crystal; space group; system; functional; HSE06 gap at a Fock exchange fraction of 45% [eV]
rhombohedral CsLiPb₂; R-3m; share: 45; HSE06 with 45% exact exchange; 0.00